Computed values

r2SCAN's harmonic phonons run on Se1 Te3 Zn4 (space group I4̄2m) finished: zero-point correction to Eg from r2SCAN phonons, excluding lattice expansion = -43 meV, fixed-cell band-gap renormalisation at 300 K using r2SCAN phonons = -110 meV